Computed values

free-standing (-111) slab of monoclinic (P21/c) Hf0.5Zr0.5O2 with 2 cation layers, Hf and Zr in alternate planes, bare by HSE06 on r2SCAN+rVV10 geometries (remark: not checked against measurements) -> surface energy γ (mean of both faces) 1.05 J/m², energy measured from that of the bulk P21/c monoclinic structure 721.5 meV per cation, unsigned vacuum potential jump ΔV_vac between opposite faces 0.06 eV